| compound | space group | system | functional | remark | result |
|---|---|---|---|---|---|
| gas-phase reaction W(OiPr)5 → WH(OiPr)4 + Me2CO | - | - | PBE0-D3(BJ) | - | modulus of the imaginary harmonic frequency of the transition structure 136 cm⁻¹; C-H distance of the breaking bond at the TS 2.067 angstrom; W-O distance of the breaking bond at the TS 2.255 angstrom; TS W-H bond distance (bond being made) 1.773 angstrom |
| amorphous phase of In-Ga-Zn-O with 1:2:1 cation stoichiometry | - | O atom (bonded to 1 In, 1 Ga and 1 Zn; 3.19 Å from the defect) at an O vacancy holding one H (charge -1; as H on metal; the missing O was bonded to 2 In and 1 Ga; nearest metals Ga at 1.6 Å, In at 1.9 Å, In at 2.3 Å, In at 3.2 Å and Zn at 3.3 Å) | r2SCAN meta-GGA | such values missed their lab check; a learned potential made the glass; metals trap two of the electrons, and in HSE06 such forms are almost never as stable as charge +1; the sign means little, as η is near 1 | C_Q (e²qQ/h) of ¹⁷O -4.66 MHz; quadrupole asymmetry parameter η 0.90 |
| α-alumina | #167 | (C_O + Va_O) complex, charge +1, spin 1/2, about C1 symmetry, nucleus: O with 4 Al at 1.81 to 2.06 Å, 2.55 Å from the atom with the most spin | HSE06 hybrid DFT | - | spin-up minus spin-down p occupation in the atom's PAW sphere 0.017 electrons |
| V_O defect in the interface region of a-SiO2 on a-InGaZnO4, interface model 2 | - | 5.7 Å deep in the a-SiO2 layer measured from interface 2, bonded to 2 Si | HSE06 hybrid DFT | one site in one model | net spin magnetic moment in charge state 0 0.00 μ_B; nearest Si–Si spacing across the vacancy for q = 0 2.41 angstrom |
| bare Mo(110) | - | N atom (bonded to 2 C and Ta; one of 2 alike) of intact adsorbed Ta(NMe2)5, coverage 0.89 per nm² | r2SCAN ΔSCF on r2SCAN+rVV10 geometries | not checked against measurements; partly dissociated, with a bond stretched by over 18%; at best metastable, as a reacted form is lower; the hole is probably overscreened in this small cell; a charge-transfer final state, so the main line may lie higher | core-level N 1s binding-energy shift (relative to N bonded to 2 C and Ta in gaseous Ta(NMe2)5, 1.45, 1.45 and 1.98 Å from its heavy neighbours, after adding the adsorbate-free surface's work function) -0.72 eV; final-state (screening) part of the N 1s shift (relative to N bonded to 2 C and Ta in gaseous Ta(NMe2)5, 1.45, 1.45 and 1.98 Å from its heavy neighbours, after adding the adsorbate-free surface's work function) -1.77 eV |
| substitutional Rh on the Ta site in amorphous Ta50C25N25 | - | avg. over sites | PBEsol on r2SCAN geometries | not checked against measurements; a learned potential made the glass; some hops end in hardly any well; sites were chosen for an easy hop of the host's atom | energy barrier for hopping into an adjacent Ta vacancy 0.63 eV; vacancy-mechanism activation energy referenced to Ta self-diffusion, ΔE_m − E_b with E_b positive for attraction -0.17 eV |
| C vacancy near the SiO2/4H-SiC interface, with SiO2 on both polar faces | - | 5.8 Å inside 4H-SiC from interface 2, where its C face (000-1) meets SiO2, site bonded to 4 Si | TASK | one site in one model; a metastable level in HSE06; the same calculation in HSE06 missed its lab check | E_t − E_v (0/-1), 4H-SiC 2.41 eV; E_t − E_v (-1/-2), 4H-SiC 2.29 eV |
| gaseous bis(dimethylamino)silane (SiH2(NMe2)2) | - | Si atom (bonded to 2 H and 2 N), single molecule in vacuum | HSE06 ΔSCF on r2SCAN+rVV10 geometries | - | Si 2p3/2 XPS binding energy on the vacuum scale with single-line experimental calibration 106.38 eV; Si 2p3/2 CLS relative to Si coordinated to 4 H in an isolated SiH4 molecule -0.72 eV |